DFT results

Compound & System & Theory & Remark & Result \\
\hline
InGaZnO$_4$ in non-crystalline form & reaction Ga-O + CH3OH → Ga-OCH3 + H-O of one molecule with one Ga-O bond, for one 1.84 Å Ga–O bond chosen for its low-energy transition state, attacked Ga coordinated by 4 O, leaving O by 3 Ga, Ga–O–Ga angles 114° and 152° to that bond & r²SCAN+rVV10 & a learned potential made the glass; the attacked bond doesn't fully break & theoretical gap of the cell at Γ (in the product) 1.48 eV \\
GeSe in non-crystalline form & reaction Ge-Se + HF → Ge-F + H-Se of one molecule with one Ge-Se bond, for cleavage of one 2.55 Å bond selected for a low transition-state energy, where the attacked Ge has 2 Se neighbors and the departing Se has 2 Ge neighbors, with an Ge–Se–Ge angle of 107° & PBE0-D3(BJ) on r²SCAN+rVV10 geometries & a learned potential made the glass & theoretical gap of the cell at Γ (before the molecule comes) 1.92 eV; theoretical gap of the cell at Γ (with the molecule beside it, before it reacts) 1.94 eV \\
amorphous Si2N2O & reaction Si-N + HCl → Si-Cl + H-N of one molecule with one Si-N bond, at one 1.7 Å bond picked as typical, with the attacked Si bonded to 4 N, and the leaving N to 3 Si at angles of 111° and 116° to the bond & PBE0-D3(BJ) on r²SCAN+rVV10 geometries & a learned potential made the glass; the molecule splits at another bond first; the attacked bond doesn't fully break & theoretical gap of the cell at Γ (in the product) 5.50 eV \\
amorphous La2Si2O7 & reaction La-O + HBr → La-Br + H-O of one molecule with one La-O bond, at one 2.52 Å bond picked as typical, with the attacked La bonded to 8 O, and the leaving O to 1 Si and 3 La at angles of 96°, 113° and 125° to the bond & PBE0-D3(BJ) on r²SCAN+rVV10 geometries & a learned potential made the glass & theoretical gap of the cell at Γ (before the molecule comes) 6.96 eV \\
amorphous Ta3N5 & reaction Ta-N + HCl → Ta-Cl + H-N of one molecule with one Ta-N bond, at one 2 Å bond picked for a low transition state, with the attacked Ta bonded to 5 N, and the leaving N to 3 Ta at angles of 113° and 137° to the bond & PBE0-D3(BJ) on r²SCAN+rVV10 geometries & a learned potential made the glass; the molecule splits at another bond first; the attacked bond doesn't fully break & theoretical gap of the cell at Γ (in the product) 3.04 eV \\
CaMgSi$_2$O$_6$ in non-crystalline form & reaction Ca-O + H2 → Ca-H + H-O of one molecule with one Ca-O bond, typical site, 2.36 Å Ca–O bond between the attacked Ca (bonded to 6 O) and the leaving O (bonded to 1 Si, 1 Mg and 1 Ca, at 104° and 129° to the bond) & PBE0-D3(BJ) on r²SCAN+rVV10 geometries & a learned potential made the glass & theoretical gap of the cell at Γ (before the molecule comes) 6.39 eV; theoretical gap of the cell at Γ (with the molecule beside it, before it reacts) 6.47 eV \\
BPSG oxide with atomic ratios B/Si = 3/14 and P/Si = 2/14 (simulation cell Si$_{28}$B$_6$P$_4$O$_{75}$) & reaction B-O + CH3OH → B-OCH3 + H-O of one molecule with one B-O bond, attack on B with 3 O ligands, at one bond of length 1.37 Å selected for a low TS, leaving O attached to 1 B and 1 Si at 125° relative to the bond & r²SCAN+rVV10 & the glass is a bond-switching model & theoretical gap of the cell at Γ (before the molecule comes) 5.71 eV; theoretical gap of the cell at Γ (with the molecule beside it, before it reacts) 5.71 eV; theoretical gap of the cell at Γ (at the transition state) 5.77 eV; theoretical gap of the cell at Γ (in the product) 5.46 eV \\